| compound | symmetry | case | functional | remark | result |
|---|---|---|---|---|---|
| (101)-oriented alpha-cristobalite SiO2 with 4.9 Q3 Si-OH surface sites per nm² | - | band of the skeletal bend at C bonded to three C and O (mixed with the skeletal bend at Hf bonded to two Cl and three O; rock of CH3 bonded to C; one mode per cell) at the reacting site after the step O-HfCl3* + tBuOH → O-HfCl2(OtBu)* + HCl (earlier: HfCl4 binds at O-H and loses Cl as HCl), 1.6 nm² cell | rev-vdW-DF2 | such values missed their lab check in r2SCAN+rVV10; the product may have lower forms | harm. freq. 466 cm^-1 |
| 4H-SiC | P63mc | Sc on Si's site next to interstitial F, 4H polytype, charge -2, Cs symmetry, local vibrational mode: the 3rd highest of 4, mostly of atoms other than the defect's F, in a phonon gap | PBEsol at r²SCAN's lattice | its lab check passed, but had no case like this | harm. freq. 653 cm^-1 |
| wurtzite GaN | - | lithium–phosphorus defect pair (Li_Ga–P_N), charge -2, C3v symmetry, local vibrational mode: the 3rd highest of 7, mostly of atoms other than the defect's Li, 2-fold degenerate | RPBE at r²SCAN's lattice | may lie within the host's longitudinal optical band | harm. freq. 734 cm^-1 |
| monoclinic HfO2 | - | sulfur–titanium defect pair (S_O–Ti_Hf), charge +4, at a 3-fold site of O, C1 symmetry, local vibrational mode: the highest of 2, mainly a stretch of O-S | r²SCAN | its lab check passed, but had no case like this | harm. freq. 931 cm^-1; vibrational frequency in the harmonic approximation with the defect's sulfur-32 replaced by sulfur-34 923 cm^-1; harmonic frequency ω with an O atom 1.56 Å away from the defect's S labeled as ¹⁸O instead of ¹⁶O 896 cm^-1 |
| bare Rh(111) | - | band of the Ti-Cl stretch of Cl bonded to Ti (one mode per cell) at the reacting site before the step TiCl3* → TiCl2* + Cl* (earlier: TiCl4 dissociates at its bond to Cl), 1.0 nm² cell | r²SCAN+rVV10 | such values missed their lab check in r2SCAN+rVV10 | harm. freq. 439 cm^-1 |
| cubic Y2O3 | Ia-3 | Si on Y's site next to Zr on Y's site, charge -2, C1 symmetry, local vibrational mode: the only one found about its light atoms, mainly a stretch of O-Si | PBEsol at r²SCAN's lattice | its lab check passed, but had no case like this | harm. freq. 636 cm^-1 |
| bare W(110) | - | band of the symmetric W-F stretch of F bonded to two W (mixed with the W-F stretch of F bonded to Mo and W; one mode per cell) at the reacting site after the step MoF6 → MoF5* + F*, 1.1 nm² cell | rev-vdW-DF2 | such values missed their lab check in r2SCAN+rVV10; the product may have lower forms | harm. freq. 432 cm^-1 |
| bare buckled-dimer Si(100)-p(2×2) surface | - | band of the Mo-O stretch of O bonded to Mo and Si (one mode per cell) at the reacting site after the step MoO2Cl2 → MoO2Cl* + Cl*, 1.2 nm² cell | r²SCAN+rVV10 | the product may have lower forms | harm. freq. 598 cm^-1 |
| a-InGaZnO4 with 6.9 surface OH sites per nm² | - | band of the Si-H stretch of SiH2 bonded to N and O (the lower in wavenumber of 2 such; one mode per cell) at the reacting site before the step O-H* + O-SiH2(NEt2)* → (O)2SiH2* + HNEt2 (earlier: SiH2(NEt2)2 binds at O-H and loses NEt2 as HNEt2), 1.2 nm² cell | rev-vdW-DF2 | such values missed their lab check in r2SCAN+rVV10; one small patch, and a learned potential made the glass | harm. freq. 2067 cm^-1 |
| hydroxylated α-Al2O3(0001), with 15.3 bridging OH per nm² | - | band of the bend of OH bonded to two Al (the highest in wavenumber of 3 such; 5 modes per cell) at the reacting site before the step Ru(dmbd)(CO)3 → Ru(dmbd)(CO)2* + CO (dmbd = 2,3-dimethylbutadiene), 1.4 nm² cell | r²SCAN+rVV10 | such values missed their lab check in r2SCAN+rVV10 | intensity-weighted band centre (harmonic) 941 cm^-1; ω_harm (D in place of H) 707 cm^-1 |
| β-phase Si3N4 (0001) surface with areal densities of 6.0 NH2/nm² and 6.0 NH/nm² | - | band of the antisymmetric Si-C stretch of CH3 bonded to Si (mixed with the rock of CH3 bonded to Si; the lower in wavenumber of 2 such; one mode per cell) at the reacting site after the step N-H* + SiMe2(NMe2)2 → N-SiMe2(NMe2)* + HNMe2, 1.5 nm² cell | rev-vdW-DF2 | such values missed their lab check in r2SCAN+rVV10; the product may have lower forms | harm. freq. 660 cm^-1 |
| rutile SnO2 | P42/mnm | Si on Sn's site, charge 0, D2h symmetry, local vibrational mode: the 3rd highest of 3, in a phonon gap | RPBE at r²SCAN's lattice | its lab check passed, but had no case like this; may lie within the host's longitudinal optical band | harm. freq. 405 cm^-1 |
| HfZrO4 | Pc | F on O's site next to Si on Hf's site, polar orthorhombic phase, Hf and Zr in alternate (001) planes, charge +1, at a 3-fold site of O, C1 symmetry, local vibrational mode: the highest of 3 | r²SCAN | its lab check passed, but had no case like this | harm. freq. 981 cm^-1; harmonic LVM frequency ω with ³⁰Si instead of ²⁸Si as the defect Si atom 967 cm^-1; harmonic frequency ω with an O atom 1.62 Å away from the defect's Si labeled as ¹⁸O instead of ¹⁶O 963 cm^-1 |
| hydroxylated h-La2O3(0001) (10.0 OH nm⁻²) | - | band of the bend of OH bonded to Hf and two La (the 2nd highest in wavenumber of 4 such; one mode per cell) at the reacting site after the step O-HfCl3* + H2O → O-HfCl2(OH)* + HCl (earlier: HfCl4 binds at O-H and loses Cl as HCl), 1.2 nm² cell | r²SCAN+rVV10 | such values missed their lab check in r2SCAN+rVV10; one of several forms of this termination; the product may have lower forms | harm. freq. 789 cm^-1; ω_harm (D in place of H) 577 cm^-1 |
| 2H-MoS2 | P63/mmc, No. 194 | oxygen–titanium defect pair (O_S–Ti_Mo), 2H polytype, at the measured lattice, charge -2, Cs symmetry, local vibrational mode: the highest of 3 | r²SCAN | - | harm. freq. 551 cm^-1; harmonic frequency ω with the defect oxygen atom labeled as ¹⁸O instead of ¹⁶O 526 cm^-1 |
| tetragonal HfSiO4 | I41/amd, No. 141 | boron–vacancy defect pair (B_Si–V_O), charge +1, Cs symmetry, local vibrational mode: the highest of 3 | PBEsol at r²SCAN's lattice | its lab check passed, but had no case like this | harm. freq. 1227 cm^-1 |